formula; symmetry; system; functional; remark; isotropic component of the tin-119 hyperfine tensor [MHz]; anisotropic ¹¹⁹Sn hyperfine coupling constant b (A∥ = a + 2b) [MHz]
rutile SnO2; P42/mnm; vacancy of Sn, charge -2, spin 1, about Ci symmetry, nucleus: Sn with 6 O at 1.97 to 2.11 Å, 3.41 Å from the atom with the most spin, mean of 2 alike; r2SCAN on HSE06 geometries; "this charge is never the stable one; the isotropic part lacks core polarization"; 16.8; -0.73